Task: estimate the r²SCAN result for Ti$_{5}$MnRu$_{6}$ [Immm].
Answer: V$_{zz}$ at the Mn nucleus -0.09 ×10²¹ V/m², (V$_{xx}$ − V$_{yy}$)/V$_{zz}$ at the Mn site 0.51, size of the Mn NMR quadrupolar coupling C$_{Q}$ 0.732 MHz and highest pure quadrupole resonance frequency of manganese 0.210 MHz